DFT results

* Pr2(C2O4)3·6H2O (P21/c, #14): r2SCAN+rVV10 (remark: 4f levels left out) E above hull 29 meV per atom, density 2.75 g/cm3
* zinc hypophosphite (Pmma, #51): r2SCAN+rVV10 effective mass of electrons along the crystallographic b axis 0.43 m0, a-axis electron effective mass 0.72 m0, effective mass of electrons along the crystallographic c axis 1.0 m0
* SnTi5 (Cmmm, #65): r2SCAN distance between nearest titanium atoms 2.84 angstrom, nearest-neighbour Ti–Sn distance 2.86 angstrom
* C8H16N4O2 (P21/c): r2SCAN with spin–orbit coupling hole-band spin splitting 0.00 meV, linear spin-splitting coefficient for holes 0.00 eV Å, conduction-band spin splitting Δc 0.00 meV, CB spin-splitting coefficient α 0.00 eV Å
* Cs2KCmF6 (P-1, #2): r2SCAN 5p orbital population per Cs atom (occupied states) 5.9, occupied Cs 5p band center relative to the valence band maximum -7.23 eV, 3p orbital population per K atom (occupied states) 6.0, occupied K 3p band center relative to the valence band maximum -11.52 eV, number of electrons in occupied 6d states per curium atom 1.0, centre of the filled Cm 6d band with respect to the valence band maximum -3.80 eV
* Y2BaTe4 (Cmcm, #63): r2SCAN+rVV10 formation enthalpy -1.8 eV per atom
* Y7AsP5 (Cmcm): r2SCAN nearest-neighbour Y–P distance 2.70 angstrom, nearest-neighbour Y–As distance 2.89 angstrom
* FeCoCs2Se4 (Fddd, #70): r2SCAN+rVV10 mean Bader charge on cesium atoms 0.81 e, mean Bader charge on cobalt atoms 0.73 e, mean Bader charge on iron atoms 0.97 e, mean Bader charge on selenium atoms -0.83 e
* K3PdH5 (P4/mbm): r2SCAN bandgap pressure coefficient αP -42.9 meV/GPa, computed band gap volume deformation potential 0.80 eV, computed change in the smallest direct energy gap per unit volumetric strain 0.80 eV, B 18.6 GPa
* Cs3AuGe4 (Pmmn): r2SCAN shifted to the HSE06 gap long-wavelength limit of the optical refractive index n∞ 2.94, optical dielectric constant 8.67, n at 589 nm 3.29, birefringence in the long-wavelength limit 0.875, Δn at 589 nm 0.952, photon energy hν at the 1 per micron onset of direct absorption 1.45 eV
* SnPbRb2Sb2 (P3m1, #156): r2SCAN+rVV10 E above hull 5 meV per atom, cohesive energy (E_coh) 2.72 eV per atom, density 5.27 g/cm3, energy of formation including the spin-orbit interaction -0.416 eV per atom
* MnNi9Sn2 (P4/mmm): r2SCAN average volume per atom 12 Å³/atom